Computed values

Compound  Symmetry  System  Theory  Remark  E_form [eV]
Zn6S2SeTe3  #8  neutral interstitial S, 36-atom supercell, referenced to the pure elements  r²SCAN+D3(BJ)+SOC  doubtful: it includes the strain energy of another functional's geometry  0.41
InGa2P2As  #156  neutral Ga vacancy (site 3 of 4), 36-atom supercell, referenced to the pure elements  r2SCAN  doubtful  3.87
Sr2Rh2GeSi  #99  neutral Sr vacancy (next to 4 Rh and 4 Si), 24-atom supercell, referenced to the pure elements  PBEsol  -  2.56
CdHg6Te7  #160  neutral interstitial Hg, 42-atom supercell, referenced to the pure elements  PET-OMat-S+D3(BJ) (machine-learned potential)  -  1.18
HfTa3C2As2  #156  neutral C vacancy (next to 3 Hf and 3 Ta), 32-atom supercell, referenced to the pure elements  r2SCAN  -  2.94
PtBi2  #164  neutral interstitial Pt, Bi-rich limit, 27-atom supercell  HSE06  doubtful: it includes the strain energy of another functional's geometry  0.30
Ba2GeBi5  #107  neutral Bi vacancy (5-fold site), 32-atom supercell, referenced to the pure elements  HSE06  doubtful: it includes the strain energy of another functional's geometry  0.42
Hf4NbCN4  #8  neutral Nb-on-Hf antisite defect (site 4 of 4), 30-atom supercell, referenced to the pure elements  HSE06  doubtful: it includes the strain energy of another functional's geometry  1.01
Y2PdAuAl4  #38  neutral Y-on-Pd antisite defect, 32-atom supercell, referenced to the pure elements  PET-OMat-S (machine-learned potential)  -  3.82
Y2HfPt3Si4  #115  neutral Y vacancy, 30-atom supercell, referenced to the pure elements  PBEsol  -  4.39
In2GaN3  P31m  neutral In vacancy (site 2 of 2), 36-atom cell, from the pure elements  MACE-MPA-0 (machine-learned potential)  -  3.99
YFe4Ni8  #12  neutral Ni vacancy (14-fold site), 26-atom supercell, referenced to the pure elements  r2SCAN  -  1.68